{"compound": "reaction Rh(EtCp)(chd)* + O* → Rh(chd)* + cyclo[C(CH2CH3)(O)CHCHCHCH]* on Rh(111)", "system": "chd: 1,3-cyclohexadiene", "method": "optB88-vdW//rev-vdW-DF2", "remark": "this method puts whole depositions too far uphill", "ΔE of reaction with adsorbates at infinite separation [eV]": -1.05}
{"compound": "Mo(NH₃)Cl₂* → Mo(NH₂)Cl₂* + H* on the Mo/N-terminated β-Mo₂N(001) surface", "method": "r²SCAN+rVV10//rev-vdW-DF2", "remark": "this method puts whole depositions too far uphill", "ΔE of reaction with adsorbates at infinite separation [eV]": -0.38}
{"compound": "reaction Ru(C6H6)(chd)* → Ru(cyclo[CCHCHCHCHCH])(chd)* + H* on Ru(0001) precovered with 1.3 C6H6 per nm²", "system": "1.59 nm² cell, chd: 1,3-cyclohexadiene", "method": "r²SCAN+rVV10//rev-vdW-DF2", "remark": "this method puts whole depositions too far uphill", "ΔE of reaction with adsorbates at infinite separation [eV]": -2.59}
{"compound": "N₂* ⟶ 2 N* on CoSi₂(111) with Si termination", "method": "optB88-vdW//rev-vdW-DF2", "remark": "not checked against measurements; the surface itself rearranges", "ΔE of reaction with adsorbates at infinite separation [eV]": 0.89}
{"compound": "H-transfer step from adsorbed CHNH to the Mo(111) surface, CHNH* → HCN* + H*", "method": "r²SCAN+rVV10//rev-vdW-DF2", "remark": "not checked against measurements", "ΔE of reaction with adsorbates at infinite separation [eV]": -0.80}
{"compound": "methylated amorphous SiO₂ with 2.8 Si-CH₃/nm² and 1.4 OH/nm² (model of SiOCH)", "system": "reaction C-H* + RuO4 → C-(RuO4·H)*, surface cell area 1.45 nm²", "method": "ωB97M-V//r²SCAN+rVV10", "remark": "not checked against measurements; one patch of a glass that a learned potential made; the slab may have a lower form", "ΔE_rxn (separated reactants → adsorbed products, surface annealed) [eV]": -2.54}
{"compound": "surface decomposition of CH₂CH* to CH₂C* + H* on the Si termination of Mo₃Si(110)", "method": "rev-vdW-DF2", "remark": "not checked against measurements", "ΔE of reaction with adsorbates at infinite separation [eV]": 0.28}
{"compound": "the reaction Cu(hfac)2* → Cu(hfac)* + hfac* on Cu(111)", "system": "hfac: hexafluoroacetylacetonate", "method": "rev-vdW-DF2", "remark": "this method puts whole depositions too far uphill", "ΔE of reaction with adsorbates at infinite separation [eV]": 0.04}
{"compound": "dissociation of Si(CH₃)₃(OC(CH₃)(CHC(CH₃)(O)))* into Si(CH₃)₂(OC(CH₃)(CHC(CH₃)(O)))* and CH₃* on Ir(111)", "method": "RPBE//rev-vdW-DF2", "remark": "not checked against measurements", "ΔE of reaction with adsorbates at infinite separation [eV]": -0.55}
{"compound": "reaction AlCpCl* → AlCl* + (Cp)* on Al/Co-terminated CoAl(110)", "method": "RPBE//rev-vdW-DF2", "remark": "this method puts whole depositions too far uphill", "ΔE of reaction with adsorbates at infinite separation [eV]": 0.10}
{"compound": "the reaction CCHNCC* → CCHNC* + C* on Ni(111)", "method": "optB88-vdW//rev-vdW-DF2", "remark": "not checked against measurements", "ΔE of reaction with adsorbates at infinite separation [eV]": 0.34}
{"compound": "splitting of SiCl₃OH* into SiCl₃* and OH* on the Mo₅Si₃(110) surface with silicon as the outermost layer", "method": "RPBE//rev-vdW-DF2", "remark": "not checked against measurements", "ΔE of reaction with adsorbates at infinite separation [eV]": -0.16}
{"compound": "Co(C₂H₅)Cl* → CoCl* + C₂H₅* on Co(0001)", "method": "r²SCAN+rVV10//rev-vdW-DF2", "remark": "this method puts whole depositions too far uphill", "ΔE of reaction with adsorbates at infinite separation [eV]": -0.03}
{"compound": "splitting of SiBr₃CH₃* into SiBr₃* and CH₃* on the tetragonal MoSi₂(112) surface with silicon as the outermost layer", "method": "r²SCAN+rVV10//rev-vdW-DF2", "remark": "not checked against measurements", "ΔE of reaction with adsorbates at infinite separation [eV]": -1.28}
{"compound": "HCl* → Cl* + H* on Al-terminated Al₃Ti(110)", "method": "optB88-vdW//rev-vdW-DF2", "remark": "not checked against measurements", "ΔE of reaction with adsorbates at infinite separation [eV]": -1.36}
{"compound": "otherwise adsorbate-free Si(001)-(2×1)", "system": "reaction SiH2Cl* → SiH2* + Cl* (decomposition of an adsorbed fragment; the group's Cl moves to a surface Si atom that is three or more bonds from its site, and its Si atom bonds to a surface Si atom that is two bonds from its site) at the two atoms of one dimer (Si-SiH2Cl and Si-Cl), 2.36 nm² supercell", "method": "r²SCAN+rVV10", "remark": "not checked against measurements", "reaction energy to the product at the most stable site found [eV]": -0.86}
{"compound": "surface decomposition of AlH(CH₃)F* to Al(CH₃)F* + H* on the Al termination of Al₃Ta(110)", "method": "RPBE//rev-vdW-DF2", "remark": "this method puts whole depositions too far uphill", "ΔE of reaction with adsorbates at infinite separation [eV]": 0.62}
{"compound": "bare amorphous Al2O3", "system": "reaction [C4H12NSi]* + Hf(NMe2)4 → NMe2* + [C4H12NSi]Hf(NMe2)3* (Hf(NMe2)4 = tetrakis(dimethylamido)hafnium) at a full inhibitor layer of (dimethylamino)trimethylsilane (bound by SiMe3(NMe2) → SiC4H12N* + CH3*; 0.9 per nm²), 1.11 nm² cell", "method": "rev-vdW-DF2//r²SCAN+rVV10", "remark": "not checked against measurements; one patch of a glass that a learned potential made", "ΔEr for forming the adsorbed products from the non-interacting reactants [eV]": -0.66}
{"compound": "surface reaction CH₂N* → HCN* + H* on the Si-terminated IrSi(011) surface (axes b < a < c)", "method": "optB88-vdW//rev-vdW-DF2", "remark": "not checked against measurements", "ΔE of reaction with adsorbates at infinite separation [eV]": 0.24}
{"compound": "amorphous WO3 with 4.1 OH per nm² (a model of tungsten's native oxide)", "system": "reaction O-H* + MoCl5 → O-MoCl4* + HCl at a full inhibitor layer of (dimethylamino)trimethylsilane (bound by SiMe3(NMe2) + H* → SiC3H9* + C2H7N; 2.7 per nm²), 1.46 nm² cell", "method": "r²SCAN+rVV10", "remark": "not checked against measurements; a product has no bond to the surface, and might desorb; a surface atom is drawn up, over an unknown barrier; its electronic state is in doubt; may be too low, as electrons probably enter the slab's coarsely sampled conduction band; one patch of a glass that a learned potential made", "ΔEr for forming the adsorbed products from the non-interacting reactants [eV]": -0.24}
{"compound": "W(110), with half a layer of O in threefold hollows (2×1)", "system": "reaction HfCp(NMe2)3 → C11H22HfN3* + H* (by C-H scission, on the surface's metal atoms; HfCp(NMe2)3 = (cyclopentadienyl)tris(dimethylamido)hafnium), 1.13 nm² cell", "method": "RPBE//r²SCAN+rVV10", "remark": "not checked against measurements", "ΔEr for forming the adsorbed products from the non-interacting reactants [eV]": 2.56}
{"compound": "amorphous Si₃N₄, surface groups: 4.3 NH₂/nm² + 4.3 NH/nm²", "system": "reaction N-H* + Ru(tmm)(CO)3 → N-Ru(CO)3(tmm·H)* (Ru(tmm)(CO)3 = tricarbonyl(trimethylenemethane)ruthenium) at a full inhibitor layer of trichloro(propyl)silane (bound by Si(nPr)Cl3 + H* → SiC3H7Cl2* + HCl; 2.6 per nm²), less one molecule per cell,, surface cell area 1.16 nm²", "method": "r²SCAN+rVV10", "remark": "not checked against measurements; its edge-sharing tetrahedra may be unusually reactive; one patch of a glass that a learned potential made; the slab has a lower form", "ΔEr for forming the adsorbed products from the non-interacting reactants [eV]": 0.74}
{"compound": "the reaction HfNF* → HfF* + N* on Hf/N-terminated HfN(100)", "method": "r²SCAN+rVV10//rev-vdW-DF2", "remark": "this method puts whole depositions too far uphill; the program warned about an electronic state", "ΔE of reaction with adsorbates at infinite separation [eV]": 2.85}
{"compound": "amorphous SiBCN with 8% H (modelled as Si28B24N54C8H10)", "system": "reaction Si-C + H2O → Si-OH + H-C of one molecule with one Si-C bond, at one 1.97 Å bond picked for a low product, with the attacked Si bonded to 3 N and 1 C, and the leaving C to 4 Si at angles of 94°, 115° and 116° to the bond", "method": "r²SCAN on r²SCAN+rVV10 geometries", "remark": "the same calculation in r2SCAN+rVV10 missed its lab check on reaction energies; the glass is a bond-switching model; other bonds change too; this glass's gap and easiest reactions may be those of defects; the molecule splits at another bond first", "E(product) − E(empty glass) − E(free molecule) [eV]": -1.38}
{"compound": "fragmentation Ta(HI)NI₃(a) → TaNI₃(a) + HI(a) on (101̄1)-oriented ε-TaN with nitrogen termination", "method": "r²SCAN+rVV10//rev-vdW-DF2", "remark": "this method puts whole depositions too far uphill", "ΔE of reaction with adsorbates at infinite separation [eV]": -1.90}
{"compound": "disordered RuO₂/Ru(0001) with 3.8 OH nm⁻², a stand-in for ruthenium's native oxide", "system": "reaction WF6 → WF5* + F* (with further changes of bonds), surface cell area 1.57 nm²", "method": "r²SCAN+rVV10", "remark": "not checked against measurements; one patch of a glass that a learned potential made; other bonds change too", "ΔE_rxn (separated reactants → adsorbed products, surface annealed) [eV]": -1.54}
{"compound": "clean (100) surface of TiN", "system": "reaction iPrOH → OiPr* + H* (by O-H scission, with the H going to the surface's N; iPrOH = isopropanol), surface cell area 1.16 nm²", "method": "optB88-vdW//r²SCAN+rVV10", "remark": "not checked against measurements; its electronic state is in doubt", "ΔEr for forming the adsorbed products from the non-interacting reactants [eV]": -0.81}
{"compound": "amorphous InGaZnO₄ surface bearing 6.9 OH groups per nm²", "system": "reaction O-H* + Hf(NMe2)4 → O-Hf(NMe2)3* + HNMe2 (Hf(NMe2)4 = tetrakis(dimethylamido)hafnium) at a full inhibitor layer of (dimethylamino)trimethylsilane (bound by SiMe3(NMe2) + H* → SiC3H9* + C2H7N; 3.4 per nm²), surface cell area 1.16 nm²", "method": "rev-vdW-DF2//r²SCAN+rVV10", "remark": "not checked against measurements; a surface atom is drawn up, over an unknown barrier; one patch of a glass that a learned potential made; the slab has a lower form", "ΔEr for forming the adsorbed products from the non-interacting reactants [eV]": 1.08, "reaction energy between isolated reactants and isolated products [eV]": 0.89}
{"compound": "surface reaction Si₂H₆* → SiH₃SiH₂* + H* on the Si-terminated PtSi(011) surface (axes b < a < c)", "method": "r²SCAN+rVV10//rev-vdW-DF2", "remark": "not checked against measurements", "ΔE of reaction with adsorbates at infinite separation [eV]": -1.71}
{"compound": "*RhCl(PF₃)₂ + *AlH₂ → *Rh(PF₃)₂ + *AlH₂Cl on the mixed Al/Rh-terminated RhAl(110) surface", "method": "optB88-vdW//rev-vdW-DF2", "remark": "this method puts whole depositions too far uphill", "ΔE of reaction with adsorbates at infinite separation [eV]": -1.39}
{"compound": "amorphous HfO₂ surface bearing 6.7 OH groups per nm²", "system": "reaction O-H* + HfCp(NMe2)3 → O-Hf(C5H5)(NMe2)2* + HNMe2 (HfCp(NMe2)3 = (cyclopentadienyl)tris(dimethylamido)hafnium) at a full inhibitor layer of 3-hexyne (bound by hexyne + H* → C6H11*; 2.5 per nm²), surface cell area 1.19 nm²", "method": "rev-vdW-DF2//r²SCAN+rVV10", "remark": "not checked against measurements; a surface atom is drawn up, over an unknown barrier; one patch of a glass that a learned potential made", "ΔEr for forming the adsorbed products from the non-interacting reactants [eV]": 0.73, "reaction energy between isolated reactants and isolated products [eV]": 0.25}
{"compound": "the reaction Ni(CH3N(CH3)CHCH(CH3)O)(dmap)* → Ni(dmap)* + CH3N(CH3)CHCH(CH3)O* on Si-terminated NiSi2(111)", "system": "dmap: 1-dimethylamino-2-propoxide", "method": "optB88-vdW//rev-vdW-DF2", "remark": "this method puts whole depositions too far uphill", "ΔE of reaction with adsorbates at infinite separation [eV]": -1.25}